DFT results

[r²SCAN+SOC] Ta4B3P [R-3m]: calculated band gap = 0.00 eV
[PBEsol+DMFT] Mn3FeCo2Ni6 [Pmm2], +2% biaxial strain in the (001) plane: calculated band gap = 0.00 eV